Calculated properties

Q: What does DFT-r2SCAN give for GdAsO4 (space group P4/nbm, tetragonal)?
A: The formation enthalpy is -2.52 eV atom⁻¹.

Q: What does r2SCAN+rVV10 give for Ga2P2HCl (space group P21/m, monoclinic)?
A: The formation enthalpy is -0.59 eV atom⁻¹.

Q: What does DFT-r2SCAN give for Co4AsP3 (space group P21/m, monoclinic)?
A: The formation enthalpy is -0.42 eV atom⁻¹.

Task: estimate the DFT-r2SCAN result for Ta2N3 (space group P63/mmc, hexagonal).
Answer: formation enthalpy -0.74 eV atom⁻¹